First-principles data

r2SCAN-D4//ωB97X-D3(BJ) run on gas-phase dissociative ionization e⁻ + ZnEtPh → ZnPh + C2H5⁺ + 2 e⁻ (remark: not checked against measurements) finished: reaction threshold energy from thermochemistry at 0 K = 10.92 eV
PBEsol run on Ti_5/Gr, without surface reaction (remark: the same calculation in r2SCAN+rVV10 missed its lab check) finished: energy of the heaped or upright form less the flat-lying form = -0.60 eV
transition-state theory on HSE06-D3(BJ)//r2SCAN+rVV10 run on a-HfO₂ with an OH site density of 6.7 sites/nm², HfCl4 adsorbed on a full inhibitor layer of bis(dimethylamino)dimethylsilane (bound by SiMe2(NMe2)2 + H* → SiC4H12N* + C2H7N; 1.7 per nm²), 1.19 nm² periodic slab model (remark: not checked against measurements; one patch of a glass that a learned potential made; with estimated vibrations) finished: Arrhenius E_des for intact molecular desorption at 250 °C = 2.46 eV, log10 of the rate constant for non-dissociative desorption in s⁻¹ at 150 °C = -10.8, log10 of the rate constant for non-dissociative desorption in s⁻¹ at 250 °C = -5.2, log10 of the rate constant for non-dissociative desorption in s⁻¹ at 350 °C = -1.4
PBE0-D3(BJ)//ωB97X-D3(BJ) run on gaseous OsO⁺, sextet, cation of: osmium monoxide (remark: a ground state's spin is unsure) finished: electronic energy of the quartet relative to the sextet = 0.17 eV